| Crystal | Symmetry | System | Method | Remark | Result |
|---|---|---|---|---|---|
| the aqueous oxidation of the Si-Ge bond of SiH2F-GeH3 (a cluster model of SiGe) by HO2⁻ | - | 3 further explicit waters, etchant at 1 mol/L, multistep oxidation | r2SCAN-D4/SMD//B3LYP-D4 | this method missed its lab check; the change with temperature is unreliable; another path, with a much lower barrier, may be taken instead; ωB97M-V's barriers for Ge and SiGe are far above those from measured etch rates | log10 of the Eyring rate per bond in s⁻¹ (80 °C, 1 mol/L of etchant) 8.3 |
| amorphous phase of InGaZnO4 (270 K/ps quench) | - | O atom (bonded to 2 In and 2 Zn; 3.28 Å from the defect) at interstitial H (charge +1; as a hydroxyl; nearest metals Ga at 2.4 Å, Zn at 2.5 Å, Zn at 2.6 Å, In at 2.9 Å and Zn at 2.9 Å) | HSE06 on r2SCAN geometries | such values missed their lab check; a learned potential made the glass; includes a lasting rearrangement of the glass | quadrupole coupling C_Q of ¹⁷O -1.57 MHz |
| NiSi | Pnma | free-standing 3.07 nm thick (100) film, 48 atomic layers, both faces Si-terminated and cut 0.87 Å above the next Ni layer, 300 K, current along [010], by projection on atomic spheres | DFT-r2SCAN | - | share of the ballistic conductance (layer 1 from the top, Si) 1.5 %; share of the ballistic conductance (layer 2 from the top, Ni) 5.6 %; share of the ballistic conductance (layer 3 from the top, Ni) 4.7 %; share of the ballistic conductance (layer 4 from the top, Si) 0.8 %; share of the ballistic conductance (layer 5 from the top, Si) 1.1 %; share of the ballistic conductance (layer 6 from the top, Ni) 3.3 % |
| isolated system of one neutral osmium atom and one neutral bismuth atom | - | lowest-lying state found, classical elastic scattering, repulsive part of the interaction, vs. relative kinetic energy | scalar-relativistic MP2 | not checked against measurements; less sure, as one determinant describes the pair poorly | momentum-transfer cross section (at 100 eV) 6.10 Å²; momentum-transfer cross section (at 300 eV) 4.06 Å² |